DFT results

MgSc₂SiSe₆ (R-3, rhombohedral) | OFR2 | energy of formation -1.17 eV per atom
ScCuV₂O₇ (scandium copper vanadium oxide) (C2, monoclinic) | r2SCAN-L | volume 12.7 Å³ per atom
pyrochlore Lu₂Os₂O₇ | rSCAN (remark: doubtful: the run may have ended in a false, metastable or unconverged electronic or spin state) | density of states within about 0.4 eV of the Fermi level 0.676 states/eV per atom | spin polarisation near the Fermi level 10.49 % | largest spin moment on one atom 0.145 μB
o-MAX TiMo₂AlC₂ | DFT-LDA | density of states within about 0.4 eV of the Fermi level 0.430 states/eV per atom